Simulation summary

optB88-vdW gives CaSnS2 in P4/mmm a volume of 24.1 Å³/atom.
r2SCAN predicts that GdKO2 in R-3m has a volume of 19.6 Å³/atom.
r2SCAN predicts that the La-Rh-Al compound La2Rh3Al in R-3m has a density of 8.857 g/cm³, a mean distance to the nearest neighbour of 2.679 Å, a lattice constant a of 5.815 Å, a lattice constant c of 11.78 Å and a mean distance from the La site to its 16 nearest neighbours of 3.260 Å.
r2SCAN+rVV10 gives the Ru-Ni compound Ru5Ni in P-6m2 a volume of 13.0 Å³/atom.
HSE06 gives the Ni-Al compound Ni5Al in Cmmm (remark: doubtful) a volume of 11.2 Å³/atom.
GW (G₀W₀@r2SCAN) predicts that rubidium rhodium telluride (RbRhTe2) in P-3m1 (constrained to the KRhTe2 lattice) has a theoretical smallest direct gap of 1.489 eV.
r2SCAN+D3(BJ)-ATM+SOC gives Cs5HBr2F2 in C2/m (remark: doubtful: it includes the strain energy of another functional's geometry) a formation energy of -2.04 eV/atom.
r2SCAN gives the Pt-Ni-Al compound PtNiAl2 in Fm-3m a formation energy of -0.87 eV/atom.
PBEsol predicts that barium magnesium sulfide (Ba2MgS3) in Immm has a formation energy of -1.79 eV/atom.
LDA predicts that BaNiO3 in P63mc (+2% biaxial strain in the (0001) plane) has a theoretical smallest direct gap of 1.199 eV.
PBEsol gives magnesium cadmium zinc telluride (MgCd2Zn2Te5) in I-4m2 a volume of 31.4 Å³/atom.
r2SCAN+rVV10 gives B2 MnPd ((110) biaxial strain, ε = +2%) (remark: not the ground state; doubtful) a mean Fermi velocity of 5.600 10⁵ m/s.